Crystal & Symmetry & Case & Method & Remark & Result \\
\hline
ScBi4Se7 & P-3m1 & - & r2SCAN+rVV10 & - & density of states N(E) averaged over approximately E_F ± 0.4 eV 0.488 states/eV per atom \\
Y9In3O2 & P-3m1 & - & DFT (PBEsol) & - & density of states N(E) averaged over approximately E_F ± 0.4 eV 0.771 states/eV per atom \\
V10Ru & C2/m & biaxial ε_∥ = +2%, (001) plane & DFT (PBEsol) & - & density of states N(E) averaged over approximately E_F ± 0.4 eV 1.259 states/eV per atom; total energy per atom referenced to zero strain 5.813 meV atom⁻¹; mean in-plane stress (negative in compression) 3.490 GPa \\
PtAu3Cu2Al10 & Amm2 & - & TM & - & density of states N(E) averaged over approximately E_F ± 0.4 eV 0.317 states/eV per atom \\
Fe2Rh3Ge & P-3m1 & lattice parameters set to Fe2Co3Ge values & r2SCAN meta-GGA & - & density of states N(E) averaged over approximately E_F ± 0.4 eV 0.693 states/eV per atom; degree of spin polarisation around E_F -65.47 %; highest spin magnetic moment among all atomic sites 3.079 μB \\
Ni4AgSe8 & F-43m & - & MS0 & - & density of states N(E) averaged over approximately E_F ± 0.4 eV 0.517 states/eV per atom \\
Ti4CoCu8Al3 & P4/mmm & at 16 GPa & optB88-vdW & - & density of states N(E) averaged over approximately E_F ± 0.4 eV 0.754 states/eV per atom; degree of spin polarisation around E_F -10.41 %; highest spin magnetic moment among all atomic sites 1.090 μB \\
Al7PN2Sb4 & R3m & - & r2SCAN meta-GGA & - & density of states N(E) averaged over approximately E_F ± 0.4 eV 0.104 states/eV per atom \\
β-tungsten oxide (W10O29) & - & applied [001]–[010] shear of +1.2% & r2SCAN meta-GGA & - & density of states N(E) averaged over approximately E_F ± 0.4 eV 0.111 states/eV per atom; shearing stress 0.705 GPa \\
CoAg6Al & P4/mmm & lattice parameters set to CoPt6Al values & DFT (PBEsol) & doubtful & density of states N(E) averaged over approximately E_F ± 0.4 eV 0.618 states/eV per atom \\
SnAu2H8 & P-1 & - & HSE06+D3(BJ) & - & density of states N(E) averaged over approximately E_F ± 0.4 eV 0.016 states/eV per atom \\
Ta3Pb & I-42m & - & AM05 & - & density of states N(E) averaged over approximately E_F ± 0.4 eV 0.596 states/eV per atom \\
TiCoPtAl & P4_222 & - & HSE06 hybrid DFT & - & density of states N(E) averaged over approximately E_F ± 0.4 eV 0.508 states/eV per atom \\
ScZr5Co6 & Immm & no spin & r2SCAN-L & - & density of states N(E) averaged over approximately E_F ± 0.4 eV 1.054 states/eV per atom \\
Sr3MnFeO7 & I4mm & - & r2SCAN+rVV10 & - & density of states N(E) averaged over approximately E_F ± 0.4 eV 0.105 states/eV per atom; degree of spin polarisation around E_F 53.41 %; highest spin magnetic moment among all atomic sites 3.143 μB \\
BaSr3Au4Si4 & C2/m & - & WC & - & density of states N(E) averaged over approximately E_F ± 0.4 eV 0.631 states/eV per atom \\
Sr3Ga2S6 & I4/mmm & - & r2SCAN meta-GGA & - & density of states N(E) averaged over approximately E_F ± 0.4 eV 0.135 states/eV per atom \\
Ag2Cu2O3 & I41/amd & - & MS1 & doubtful & density of states N(E) averaged over approximately E_F ± 0.4 eV 0.448 states/eV per atom; highest spin magnetic moment among all atomic sites 0.000 μB \\
Ti4InAs3 & P6_3/mmc & - & DFT-LDA & - & density of states N(E) averaged over approximately E_F ± 0.4 eV 0.674 states/eV per atom \\
MnRh2In4 & P4/mmm & - & vdW-DF2 & - & density of states N(E) averaged over approximately E_F ± 0.4 eV 0.537 states/eV per atom; highest spin magnetic moment among all atomic sites 3.447 μB \\
Au3In3S3Te2Se & Cm & - & r2SCAN meta-GGA & doubtful: this method may have relaxed the cell to another structure than the given one & density of states N(E) averaged over approximately E_F ± 0.4 eV 0.230 states/eV per atom \\
HfCo6Ge6 & P6/mmm & - & LDA (VWN) & - & density of states N(E) averaged over approximately E_F ± 0.4 eV 0.715 states/eV per atom \\
CuSn2Zn3O6 & P4mm & - & PBEsol+D3(BJ) & - & density of states N(E) averaged over approximately E_F ± 0.4 eV 0.299 states/eV per atom \\
Ba6Bi3N2 & I4/mmm & - & r2SCAN meta-GGA & - & density of states N(E) averaged over approximately E_F ± 0.4 eV 1.194 states/eV per atom; arithmetic mean of the Voigt and Reuss shear moduli 9.65 GPa; E_Hill 26.12 GPa; C11 36.62 GPa; C12 27.97 GPa; C13 23.58 GPa \\
Pd2AlPb & P2_1/c & - & HISS+SOC & - & density of states N(E) averaged over approximately E_F ± 0.4 eV 0.270 states/eV per atom \\
W3Ti2Si2C7 & R3m & [0001] axis strained uniaxially by -2% & r2SCAN meta-GGA & - & density of states N(E) averaged over approximately E_F ± 0.4 eV 0.363 states/eV per atom; total energy per atom referenced to zero strain 3.984 meV atom⁻¹; uniaxial tensile stress (negative in compression) -5.337 GPa \\
Ag5Al6 & Immm & - & HSE06 hybrid DFT & - & density of states N(E) averaged over approximately E_F ± 0.4 eV 0.278 states/eV per atom \\
Hf4CO & Pmm2 & - & r2SCAN meta-GGA & - & density of states N(E) averaged over approximately E_F ± 0.4 eV 0.405 states/eV per atom; energy relative to the I41md ordering 9.933 meV atom⁻¹ \\
Zr2PdAuGa2 & P-3m1 & P-3m1 chemical order, 38% hetero-pairs & r2SCAN meta-GGA & - & density of states N(E) averaged over approximately E_F ± 0.4 eV 0.583 states/eV per atom \\
Bi3InSe6 & R-3m & R-3m order with 0% unlike pairs & rev-vdW-DF2 & doubtful: the cell's symmetry or starting geometry may have kept it from a lower structure & density of states N(E) averaged over approximately E_F ± 0.4 eV 0.127 states/eV per atom; energy relative to the R3m ordering 4.366 meV atom⁻¹ \\
MgMnCoPt & P-42m & - & r2SCAN meta-GGA & - & density of states N(E) averaged over approximately E_F ± 0.4 eV 0.621 states/eV per atom; degree of spin polarisation around E_F -37.60 %; highest Γ-point phonon frequency of the simulation cell 342.0 cm-1; highest spin magnetic moment among all atomic sites 3.736 μB; energy relative to the F-43m ordering 15.09 meV atom⁻¹ \\
hcp Y & P63/mmc & - & HSE06 hybrid DFT & - & density of states N(E) averaged over approximately E_F ± 0.4 eV 1.379 states/eV per atom \\